Calculated properties

When Tc on Zn's site in wurtzite ZnO (P63mc) (charge +1, spin 2, about Cs symmetry, nucleus: Zn with 4 O at 1.95 to 1.96 Å, 3.41 Å from the atom with the most spin, mean of 2 alike) is calculated with HSE06 hybrid DFT (remark: the isotropic part lacks core polarization), the smallest-magnitude principal value of the ⁶⁷Zn hyperfine tensor is 2.42 MHz, the intermediate-magnitude principal value of the ⁶⁷Zn hyperfine tensor is 2.73 MHz and the principal component of A(⁶⁷Zn) with the largest absolute value is 3.30 MHz.
When Ta on Sn's site next to Zn on Sn's site in rutile SnO2 (P42/mnm) (charge +1, spin 1, about C1 symmetry, nucleus: Zn with 4 O at 1.94 to 2.22 Å, part of the defect, 2.31 Å from the atom with the most spin) is calculated with HSE06 hybrid DFT (remark: the isotropic part lacks core polarization), the smallest-magnitude principal value of the ⁶⁷Zn hyperfine tensor is -6.12 MHz, the intermediate-magnitude principal value of the ⁶⁷Zn hyperfine tensor is -7.00 MHz and the principal component of A(⁶⁷Zn) with the largest absolute value is -7.35 MHz.
We ran HSE06 hybrid DFT on Zn on Hf's site in HfZrO4 (Pc) (polar orthorhombic phase, Hf and Zr in alternate (001) planes, charge -1, spin 1/2, about C1 symmetry, nucleus: Zn with 6 O at 2.09 to 2.26 Å, part of the defect, 2.09 Å from the atom with the most spin) (remark: this charge is never the stable one; the isotropic part lacks core polarization) and found that its smallest-magnitude principal value of the ⁶⁷Zn hyperfine tensor is -13.3 MHz, its intermediate-magnitude principal value of the ⁶⁷Zn hyperfine tensor is -14.7 MHz and its principal component of A(⁶⁷Zn) with the largest absolute value is -15.5 MHz.
We ran HSE06 hybrid DFT on a pair made of N incorporated on the O sublattice and N incorporated on the O sublattice in IGZO (P2/m) (Ga and Zn ordered in rows, charge +2, spin 1, on the O site with 2 Ga and 2 Zn at a mean 1.99 Å and the O site with 3 In and 1 Zn at a mean 2.12 Å, about C1 symmetry, nucleus: Zn with 3 O at 1.96 to 2.00 Å and 1 N at 2.08 Å, 2.83 Å from the atom with the most spin) (remark: the ground state is unsure; the isotropic part lacks core polarization) and found that its smallest-magnitude principal value of the ⁶⁷Zn hyperfine tensor is 25.9 MHz, its intermediate-magnitude principal value of the ⁶⁷Zn hyperfine tensor is 26.6 MHz and its principal component of A(⁶⁷Zn) with the largest absolute value is 33.9 MHz.